First-principles data

At the r2SCAN meta-GGA level, MgRu4FeGa2 (P4/mmm) (remark: not the ground state) shows a density of states within about 0.4 eV of the Fermi level of 0.776 states/eV per atom, a spin polarisation near the Fermi level of 18.87 % and a largest spin moment on one atom of 2.684 μB.
According to HSE06 hybrid DFT, Mo_In in L12 Pt3In (Pm-3m) (1 of 8 replaced) has a density of states within about 0.4 eV of the Fermi level of 0.460 states/eV per atom.
According to HSE06 hybrid DFT, Pb_In (5-fold site) in tetragonal SrMgIn3 (I-4m2) (1 of 15 replaced) has a density of states within about 0.4 eV of the Fermi level of 0.251 states/eV per atom.
According to r2SCAN meta-GGA, V_Ag (q = 0) in tetragonal Mg5AgIn4 (P4/mmm) (40 atoms per supercell) (remark: doubtful) has a density of states within about 0.4 eV of the Fermi level of 0.322 states/eV per atom.
At the r2SCAN meta-GGA level, hexagonal Mg4In3 (P63/m) shows a density of states within about 0.4 eV of the Fermi level of 0.377 states/eV per atom.
According to BEEF-vdW, Fe2Co19Pd9 (P321) (far pair) has a density of states within about 0.4 eV of the Fermi level of 1.004 states/eV per atom, a spin polarisation near the Fermi level of -68.75 %, a net spin moment of the cell of 40.93 μB and a largest spin moment on one atom of 2.944 μB.
According to vdW-DF, tetragonal TiPd2 (I4/mmm) has a density of states within about 0.4 eV of the Fermi level of 0.636 states/eV per atom.
According to HSE12, Ag substituting for Rh in HfZrMoRh (P4mm) (1 in 8) has a density of states within about 0.4 eV of the Fermi level of 0.540 states/eV per atom.
At the DFT (PBEsol) level, tetragonal Ti3Co4Al (P4/mmm) shows a density of states within about 0.4 eV of the Fermi level of 0.875 states/eV per atom, a spin polarisation near the Fermi level of 19.10 % and a largest spin moment on one atom of 0.698 μB.
At the HSE06 hybrid DFT level, V_C (q = 0) (next to 1 Hf, 4 Nb and 1 Ta) in tetragonal HfTaNbC3 (P4mm) (48 atoms per supercell) shows a density of states within about 0.4 eV of the Fermi level of 0.245 states/eV per atom.
According to BEEF-vdW, Sb_Mo in trigonal W2TiMoS8 (P3m1) (1 of 4 replaced) has a density of states within about 0.4 eV of the Fermi level of 0.222 states/eV per atom.
At the HSE06 hybrid DFT level, C_i (q = 0) in orthorhombic Hf2Ta2C3N (Pmmm) (32 atoms per supercell) shows a density of states within about 0.4 eV of the Fermi level of 0.174 states/eV per atom.
At the DFT-LDA level, tetragonal TiIr2Ga (P4/mmm) shows a density of states within about 0.4 eV of the Fermi level of 0.585 states/eV per atom.
According to PBEsol+SOC, orthorhombic plutonium monosilicide (PuSi) (Pnma) has a density of states within about 0.4 eV of the Fermi level of 2.527 states/eV per atom, a largest spin moment on one atom of 4.769 μB and a largest orbital moment on one atom, in size of 2.443 μB.
At the OFR2 level, YCu3Ga2 (Cmmm) shows a density of states within about 0.4 eV of the Fermi level of 0.370 states/eV per atom.
At the TM level, a neutral Pt vacancy in CuPtSb (F-43m) (24-atom cell) shows a density of states within about 0.4 eV of the Fermi level of 0.495 states/eV per atom.
According to HSE06 hybrid DFT, Ag substituting for Ni in RhCo3Ni2Al6 (Fmmm) (1 in 4) has a density of states within about 0.4 eV of the Fermi level of 0.193 states/eV per atom, a spin polarisation near the Fermi level of 13.21 %, a net spin moment of the cell of 7.983 μB and a largest spin moment on one atom of 1.564 μB.
At the HSE06 hybrid DFT level, Pd substituting for Cu in MgYCu2 (Fm-3m) (3.12% Pd) shows a density of states within about 0.4 eV of the Fermi level of 0.570 states/eV per atom.
According to DFT-LDA, Ba2SrCa (F-43m) has a density of states within about 0.4 eV of the Fermi level of 1.246 states/eV per atom.
At the DFT (PBEsol) level, monoclinic NbCo (P21/m) shows a density of states within about 0.4 eV of the Fermi level of 0.815 states/eV per atom.
At the vdW-DF-C09 level, monoclinic PdAu (C2/m) shows a density of states within about 0.4 eV of the Fermi level of 0.948 states/eV per atom.
At the HSE06 hybrid DFT level, Ag substituting for Au in AuCu2 (P63/mmc) (25% Ag) shows a density of states within about 0.4 eV of the Fermi level of 0.237 states/eV per atom.
At the r²SCAN+D3(BJ)-ATM level, H_i (q = 0) in orthorhombic ordered Hf0.5Ti0.5Si2 (Pmma) (48 atoms per supercell) shows a density of states within about 0.4 eV of the Fermi level of 0.271 states/eV per atom.
According to DFT (PBEsol), Fe_Al in monoclinic CoPtNiAl (Cm) (1 of 9 replaced) has a density of states within about 0.4 eV of the Fermi level of 1.097 states/eV per atom, a spin polarisation near the Fermi level of -48.33 %, a net spin moment of the cell of 18.98 μB and a largest spin moment on one atom of 2.350 μB.
At the r2SCAN meta-GGA level, TiRh3 (Pm-3m) shows a density of states within about 0.4 eV of the Fermi level of 0.852 states/eV per atom.
According to r2SCAN meta-GGA, Ge_In in rhombohedral La3Ir8In (R3m) (1 of 4 replaced) has a density of states within about 0.4 eV of the Fermi level of 0.811 states/eV per atom.
According to optB88-vdW+U, Cl_S (3-fold site) in trigonal V3Ag2SbS6 (P31m) (1 of 18 replaced) has a density of states within about 0.4 eV of the Fermi level of 0.530 states/eV per atom.
At the DFT (PBEsol) level, In_Te (q = 0) in trigonal In2Te (P-3m1) (54 atoms per supercell) shows a density of states within about 0.4 eV of the Fermi level of 0.345 states/eV per atom.
According to r²SCAN+rVV10, a neutral V vacancy in VCo7 (Fm-3m) (32-atom cell) (remark: doubtful) has a density of states within about 0.4 eV of the Fermi level of 0.788 states/eV per atom, a spin polarisation near the Fermi level of -65.78 %, a net spin moment of the cell of 42.88 μB and a largest spin moment on one atom of 2.049 μB.
According to r2SCAN meta-GGA, Ni_Mn in tetragonal Y2MnPt3Si4 (P-4m2) (1 of 4 replaced) has a density of states within about 0.4 eV of the Fermi level of 0.379 states/eV per atom, a spin polarisation near the Fermi level of 4.14 %, a net spin moment of the cell of 10.69 μB and a largest spin moment on one atom of 3.601 μB.
According to N12, Zr substituting for Hf (site 2 of 2) in Hf4SnAsN2 (P-6m2) (1 in 16) (remark: doubtful) has a density of states within about 0.4 eV of the Fermi level of 0.374 states/eV per atom.
At the DFT-LDA level, rhombohedral Pd3Pt3Pb14 (R3m) shows a density of states within about 0.4 eV of the Fermi level of 0.503 states/eV per atom.